DFT results

crystal, symmetry, case, measured, method, remark, result
anatase TiO2, -, -1.5% uniaxial strain along [100], "unstrained TiO2 (anatase, I41/amd): band gap = 3.2 eV", r²SCAN, -, calculated band gap 2.60 eV
SnZr2Se6, P-31m, -, -, PET-OMat-S+D3(BJ) (machine-learned potential), -, lowest optical phonon at the zone centre (negative if imaginary) 44.57 cm⁻¹
Pt7Mn, Cmmm, +1.5% biaxial strain in the (001) plane, -, WC, -, net magnetic moment 0.53 μB/atom
W3MoN4, Cm, -, -, r²SCAN, -, lattice constant a 5.726 Å; lattice constant b 11.53 Å; lattice constant c 2.862 Å; density 14.28 g/cm³; mean distance to the nearest neighbour 2.176 Å
V5S4, I4/m, "+2.4% biaxial strain in the (100) plane, other dimensions held", -, TASK, -, density of states within about 0.2 eV of the Fermi level 0.621 states/eV per atom
Ge2Bi2Te5, Cm, +0.8% biaxial strain in the (100) plane, -, evGW0@PBEsol, -, calculated band gap 0.44 eV
NiLi3H6, C2/m, -, -, PET-OMat-S (machine-learned potential), without LO-TO splitting, highest zone-center phonon frequency 1829 cm-1
Cu2Cd2PAs, P-6m2, -, -, GGA-PBEsol, -, volume 17.3 Å³/atom